Calculated properties

With r2SCAN, we obtain for the point defect Se_Te^{0} (site 1 of 4) in Cd6SSeTe4 (P3m1, trigonal) (simulation box of 36 atoms) an average outward displacement of the defect's nearest neighbors of -0.139 Å and a greatest distance moved by any host atom of 0.142 Å.
With r2SCAN, we obtain for the point defect V_Rh^{0} in MnRhNiGa intermetallic (F-43m, cubic) (simulation box of 32 atoms) an average outward displacement of the defect's nearest neighbors of -0.126 Å and a greatest distance moved by any host atom of 0.178 Å.
With r2SCAN+D3(BJ), we obtain for a neutral Se vacancy (next to 1 Sn and 2 Ta) in TaSn3S4Se4 (P2/m) (24-atom cell) an average outward displacement of the defect's nearest neighbors of -0.074 Å and a greatest distance moved by any host atom of 1.316 Å.
Calculations on the point defect V_N^{0} (site 5 of 5) in gallium aluminum nitride Ga2Al3N5 (R3m, rhombohedral) (simulation box of 40 atoms) with r2SCAN yield an average outward displacement of the defect's nearest neighbors of -0.027 Å and a greatest distance moved by any host atom of 0.141 Å.
With r2SCAN, we obtain for the point defect V_Pd^{0} in ScPdZn4 intermetallic (F-43m, cubic) (simulation box of 24 atoms) an average outward displacement of the defect's nearest neighbors of -0.028 Å and a greatest distance moved by any host atom of 0.113 Å.
Calculations on the point defect P_In^{0} (site 2 of 3) in indium aluminum phosphide In2AlP3 (C222, orthorhombic) (simulation box of 48 atoms) with HSE06 yield an average outward displacement of the defect's nearest neighbors of -0.101 Å and a greatest distance moved by any host atom of 0.106 Å.
Calculations on the point defect V_Al^{0} (site 3 of 3) in Al5N4P (I-4m2, tetragonal) (simulation box of 50 atoms) with r2SCAN yield an average outward displacement of the defect's nearest neighbors of 0.273 Å and a greatest distance moved by any host atom of 0.273 Å.
Calculations on the point defect V_O^{0} (4-fold site) in manganese platinum oxide MnPt3O6 (Cmmm, orthorhombic) (simulation box of 30 atoms) with r2SCAN (remark: not the ground state) yield an average outward displacement of the defect's nearest neighbors of -0.056 Å and a greatest distance moved by any host atom of 0.290 Å.
Calculations on the point defect Zr_Hf^{0} (site 4 of 4) in ZrHf4SSe9 (P3m1, trigonal) (simulation box of 45 atoms) with r2SCAN+D3(BJ) yield an average outward displacement of the defect's nearest neighbors of 0.019 Å and a greatest distance moved by any host atom of 0.019 Å.
With r2SCAN, we obtain for the point defect V_Mg^{0} (site 1 of 2) in magnesium nickel oxide Mg3NiO4 (Cmmm, orthorhombic) (simulation box of 32 atoms) an average outward displacement of the defect's nearest neighbors of 0.178 Å and a greatest distance moved by any host atom of 0.200 Å.
Calculations on a neutral Cu-on-P antisite in AgCu5P (P4/mmm) (28-atom cell) with r2SCAN yield an average outward displacement of the defect's nearest neighbors of 0.054 Å and a greatest distance moved by any host atom of 0.115 Å.
With r2SCAN, we obtain for the point defect V_Sc^{0} in ScTiMn4 intermetallic (F-43m, cubic) (simulation box of 24 atoms) (remark: doubtful) an average outward displacement of the defect's nearest neighbors of 0.038 Å and a greatest distance moved by any host atom of 0.059 Å.
Calculations on the point defect Se_Sn^{0} (next to 5 S and 1 Se) in Sn3HfS7Se (Cm, monoclinic) (simulation box of 24 atoms) with r2SCAN+D3(BJ) yield an average outward displacement of the defect's nearest neighbors of -0.015 Å and a greatest distance moved by any host atom of 0.054 Å.
With HSE06, we obtain for the point defect V_W^{0} (6-fold site) in yttrium silver tungsten oxide YAgW2O8 (C2/m, monoclinic) (simulation box of 24 atoms) an average outward displacement of the defect's nearest neighbors of -0.016 Å and a greatest distance moved by any host atom of 1.221 Å.
Calculations on the point defect V_Sb^{0} (next to 4 Ga) in AlGa3P2Sb2 (Pmm2, orthorhombic) (simulation box of 32 atoms) with r2SCAN yield an average outward displacement of the defect's nearest neighbors of -0.201 Å and a greatest distance moved by any host atom of 0.649 Å.
With r2SCAN, we obtain for a neutral Zn-on-Mg antisite in MgZnO2 (P-4m2) (32-atom cell) an average outward displacement of the defect's nearest neighbors of 0.013 Å and a greatest distance moved by any host atom of 0.021 Å.